compound & symmetry & system & method & remark & formation energy E$_f$ [eV] \\
\hline
BaPdSnSi2 & I4mm & neutral Pd-on-Si antisite, 25-atom cell, from the pure elements & r²SCAN & - & -0.2 \\
Zr5AgSn3 & P63/mcm & neutral Ag vacancy, 36-atom cell, from the pure elements & HSE & doubtful: it includes the strain energy of another functional's geometry & 0.3 \\